LaCl3(10-10), reaction La(TMEDA)* + 3 Cl* → La vacancy + LaCl3(TMEDA)(g) (TMEDA = tetramethylethylenediamine) at a top La atom (originally bonded to 8 Cl), 1.96 nm² cell; HSE06-D3(BJ)//r2SCAN+rVV10 (remark: not checked against measurements; a state may be metastable); ΔE_des of the etch product 4.18 eV
free-standing 1T-ZrSe2 monolayer with Ta at the Zr site; r2SCAN+rVV10 (remark: such values missed their lab check); (+/0) CTL above the VBM 0.57 eV; (+/0) CTL below the CBM 0.27 eV; absolute (+1/0) transition level (vacuum level = 0) -5.42 eV; (0/-) CTL above the VBM 0.90 eV; (0/-) CTL below the CBM -0.06 eV; absolute (0/-1) transition level (vacuum level = 0) -5.08 eV
clean Cu(110) surface, reaction HfCl4 → HfCl3* + Cl*, in-plane cell area 1.08 nm²; r2SCAN+rVV10 (remark: not checked against measurements); energy of the adsorbed products relative to the separated reactants, with surface annealing -2.03 eV
cubic ruthenium monoaluminide (RuAl) in #221, O_i defect, lowest-energy site, O coordinated by 2 Al and 4 Ru, O from H2O with H2 as by-product; RPBE on rescaled r2SCAN geometries (remark: not checked against measurements); solution energy without ZPE correction 2.09 eV; ΔE_sol (with r2SCAN ZPE correction) 1.89 eV
the reaction Al(CH3)I2* → Al(CH3)I* + I* on Mo(111); RPBE//rev-vdW-DF2 (remark: this method puts whole depositions too far uphill); surface reaction energy ΔE, each adsorbate in its own cell -0.52 eV
gas-phase electron-impact dissociative ionization e + C2H5Cl → C2H5⁺ + Cl + 2e, parent molecule: chloroethane; B2GP-PLYP-D3(BJ)//ωB97X-D3(BJ) (remark: this method's mean absolute error is over its lab check's limit); 0 K thermochemical threshold energy 11.57 eV
gaseous Ru(acac)(CO)2⁻, singlet, anion of: (acetylacetonato)dicarbonylruthenium; ωB97X-D3(BJ); ruthenium–oxygen distance (centre to ligand) 2.126 Å; ruthenium–carbon distance (centre to ligand) 1.808 Å; C-Ru-C bond angle 87 deg; θ_min(C–Ru–O) 94 deg; θ_max(C–Ru–O) 179 deg; O-Ru-O bond angle 85 deg
molybdenite (molybdenum(IV) sulfide) in #194, Ca_Mo defect; DD-RSH-CAM; (0/-) CTL above the VBM 0.16 eV; (0/-) CTL below the CBM 1.31 eV
the gas-phase dissociative ionization e⁻ + CF2=CH → CF2⁺ + CH + 2 e⁻, parent molecule: 2,2-difluorovinyl radical; ωB97M-V//ωB97X-D3(BJ) (remark: not checked against measurements); 0 K thermochemical threshold energy 16.21 eV
diamond (carbon), Pt_C defect, charge state +2, free-carrier scattering neglected, defect concentration 1 × 10²⁰ cm⁻³, T = 300 K, RTA; HSE06 (partly with r2SCAN force constants) + T-matrix and Boltzmann transport (remark: the same calculation in r2SCAN missed its lab check on dopants that give free carriers; from a small supercell, whose images affect the defect strongly); upper cutoff frequency for 50% of the cumulative phonon thermal conductivity 13 THz; phonon mean free path ℓ at which the normalised accumulated κ is 50% 170 nm
amorphous InGaZnO4, O atom (bonded to 2 In, 1 Ga and 1 Zn; 3.63 Å from the defect) at interstitial H (charge +1; as a hydroxyl; nearest metals Zn at 2.5 Å, Ga at 2.5 Å, In at 2.6 Å, In at 3.4 Å and In at 3.4 Å); HSE06 on r2SCAN geometries (remark: such values missed their lab check; a learned potential made the glass); C_Q (e²qQ/h) of ¹⁷O 3.00 MHz
aminated (001) face of monoclinic-phase HfO2 carrying 3.8 bridge-bonded NH2 and 3.8 bridge-bonded OH per square nanometer, after adsorbing 1.9 molecules of HCl per square nanometer, reaction HCl(g) → HCl(surface, split or whole), 1.05 nm² slab cell; rev-vdW-DF2//r2SCAN+rVV10 (remark: not checked against measurements; a rebuilt layer, which a real surface needn't reach; the starting surface has a lower form); mean energy of reaction for building up this coverage from zero -1.89 eV; mean energy change of the reaction on going from 0.9 nm⁻² to this coverage -1.91 eV